According to r2SCAN+rVV10, Ta2WMoSe8 (P3m1) (remark: without LO-TO splitting) has a top zone-centre optical mode of 343 cm⁻¹. At the HSE level, CsK2TlF4 (Cm) (remark: doubtful: it includes the strain energy of another functional's geometry) shows a Cs3TlF4–K3TlF4 mixing energy (R3m endmembers as reference) of 30.36 meV atom⁻¹. According to r2SCAN+rVV10, LaFe2Ga2 (I4/mmm) has an E_form of -0.2 eV/atom. According to EAM (force field), Pt (R-3m) has an E − E_fcc of 8.54 meV atom⁻¹. According to MACE-MPA-0 (machine-learned potential), W4C3 (I4/mmm) has a volume of 11 Å3/atom. According to r²SCAN, Ca2PtNi3 (R-3m) has an out-of-plane (c-axis) ρλ product of 10.08 10⁻¹⁶ Ω m². At the r2SCAN+D4 level, SrZnB2O5 (C2) shows a lowest zone-centre optic mode frequency (negative when imaginary) of 103.0 cm⁻¹, an average high-frequency dielectric constant of 2.894 and a long-wavelength index of refraction (isotropic average) of 1.701. At the GGA-PBEsol level, trigonal silver fulminate (AgNCO) (R-3) shows a lowest zone-centre optic mode frequency (negative when imaginary) of 20.42 cm⁻¹, an average high-frequency dielectric constant of 3.801, a long-wavelength index of refraction (isotropic average) of 1.950 and a birefringence (n_e − n_o) of 0.355. According to PET-OMAD-S (machine-learned potential), InAl4P3Bi2 (R3m) has an arithmetic mean of the Voigt and Reuss shear moduli of 21.06 GPa, a Young's modulus E in the Hill approximation of 56.36 GPa, an elastic stiffness coefficient c11 of 88.84 GPa, an elastic stiffness coefficient c12 of 43.63 GPa, an elastic stiffness coefficient c13 of 37.29 GPa and an elastic stiffness coefficient c33 of 108.0 GPa. According to LDA, Li2BaAsP (I4mm) (remark: doubtful: the gap is so narrow that the bands may be crossed or inverted) has a calculated E_gap of 0.1 eV. At the PET-OMat-S (machine-learned potential) level, AlB3N4 (P-43m) shows a κ_l,avg (300 K) of 109.4 W/m·K and a lattice thermal conductivity (κ_xx + κ_yy + κ_zz)/3 at 300 K with one isotope per element of 115.5 W/m·K. According to PET-MAD-S 1.6 (machine-learned potential), Cu3Ag (P-6m2) has an E_form of 0.1 eV/atom. At the HSE level, FePt2Ni2 (C2/m) shows a magnetic moment per atom of 1.1 μB/atom. At the HSE level, Ga2B3As3Sb2 (Imm2) (under 16 GPa) shows an electronic density of states near the Fermi level (within about 0.2 eV) of 0.039 states/eV per atom. At the HSEsol level, Cu2AlBSe4 (I-4) shows a bulk modulus B of 86 GPa. According to GGA-PBEsol, ScTaO4 (I-4m2) (-2.25% uniaxial strain along [001], other dimensions held) has a lowest zone-centre optic mode frequency (negative when imaginary) of 112.8 cm⁻¹. According to LAK, LiAgIn2Se3S (P1) (remark: doubtful: it includes the strain energy of another functional's geometry) has an E_form of -0.9 eV/atom. According to GGA-PBEsol, Rb3Tl2InO6 (C2/m) has an arithmetic mean of the Voigt and Reuss shear moduli of 36.21 GPa, a Young's modulus E in the Hill approximation of 95.08 GPa, a Poisson's ratio from the Hill-averaged bulk and shear moduli of 0.313, a polycrystalline longitudinal sound velocity of 4.214 km/s and a polycrystalline shear wave velocity of 2.199 km/s. According to PET-MAD-S 1.6 (machine-learned potential), CsNbS2 (P-6m2) has an E_form of -1.3 eV/atom. According to r²SCAN, MgWSe4 (C2/c) (remark: doubtful: it includes the strain energy of another functional's geometry) has an E_form of -0.6 eV/atom. At the mBEEF level, ScGa2AlN4 (Cmmm) shows a volume of 10 Å3/atom. According to MACE-MPA-0 (machine-learned potential), Nb3PtN (Pmmm) has a volume of 15 Å3/atom. At the PET-OMAD-S (machine-learned potential) level, Ta3NbRh4In2 (Amm2) shows a lowest zone-centre optic mode frequency (negative when imaginary) of 93.21 cm⁻¹. At the HSE level, AlGaPSb (Cc) shows an average distance from Al to its 4 nearest neighbors of 2.519 Å and an average distance from Ga to its 4 nearest neighbors of 2.516 Å. According to GGA-PBEsol, VMo5Ni2 (P-4m2) has an electronic density of states near the Fermi level (within about 0.4 eV) of 1.175 states/eV per atom, an arithmetic mean of the Voigt and Reuss shear moduli of 112.8 GPa, a Young's modulus E in the Hill approximation of 295.7 GPa, a Γ-point frequency of the computational cell's topmost phonon branch of 318.1 cm⁻¹, a V3Ni–Mo3Ni mixing energy (Pm-3n endmembers as reference) of 3.214 meV atom⁻¹ and a Poisson's ratio from the Hill-averaged bulk and shear moduli of 0.311. At the PET-OMat-S (machine-learned potential) level, MnCN2 (P-6m2) shows a volume of 12 Å3/atom. At the MACE-MPA-0 (machine-learned potential) level, Ga4N3P (P3m1) (remark: without LO-TO splitting) shows a top zone-centre optical mode of 586 cm⁻¹. At the GGA-PBEsol level, SrRh3Sn2 (P6mm) shows an elastic stiffness coefficient c44 of 72.38 GPa, a ħω_p (directional average) of 4.411 eV, a basal-plane Drude plasma energy ħω_p of 2.606 eV, a ħω_p,c of 6.693 eV, a mean ρ_0 × λ over crystal directions of 15.99 10⁻¹⁶ Ω m² and an in-plane ρ_0 × λ (⊥ c) of 34.66 10⁻¹⁶ Ω m². According to HSE, KNaCu2Br4 (I222) has an E_form of -1.2 eV/atom. According to GGA-PBEsol, K2Cu2SeS (C2/m) has an E_form of -0.7 eV/atom. At the r²SCAN level, MgAs2 (I4122) (applied [110]–[001] shear of +5.4%) shows a strain energy of 5.937 meV atom⁻¹ and a σ_shear of 1.448 GPa. At the PET-OMat-S (machine-learned potential) level, Zr6AuSn (Pm-3) shows a bulk modulus B of 108 GPa.